First-principles data

MnFe₂In₃ (P4/mmm, no. 123) / MACE-MPA-0 (machine-learned potential) / maximum zone-centre phonon frequency ω_max of the modelled cell 190.0 1/cm
LiCd₂InTeSe₃ (Cm, no. 8) / HSE06 / maximum zone-centre phonon frequency ω_max of the modelled cell 319.2 1/cm / ΔH_mix relative to LiCd₂InTe₄ (I4̄2m) and LiCd₂InSe₄ (I4̄2m) 7.611 meV atom⁻¹
SbAs₃O₂S₄ (Cm, no. 8) / MACE-MPA-0+D3(BJ) (machine-learned potential) / maximum zone-centre phonon frequency ω_max of the modelled cell 609.2 1/cm
Cr₂TiNbHf₂N₆ (C2, no. 5) / HSE06 / maximum zone-centre phonon frequency ω_max of the modelled cell 678.7 1/cm / highest spin magnetic moment among all atomic sites 3.070 μ_B